First-principles data

formula	space group	system	theory	remark	result
Ta2NbN3	No. 190	(10-10)-oriented surface, 13.6 Å film	GGA-PBE	-	near-Fermi-level density of states (DOS, window half-width ≈ 0.2 eV) 0.379 states/eV per atom
Cs3CoF6	No. 225	(110)-oriented surface, 10.2 Å film	GGA-PBE	not the ground state; doubtful: the run may have ended in a false, metastable or unconverged electronic or spin state	maximum spin magnetic moment on a single atom 3.005 Bohr magnetons
lithium carbonate (Li2CO3)	No. 12	-	GGA-PBEsol	-	average nearest-neighbor distance around Li (CN = 6) 2.180 Å
ZrTi3O8	No. 21	neutral native Ti interstitial, 36-atom cell	GGA-PBE	-	maximum displacement of a host atom from its unrelaxed position 0.534 Å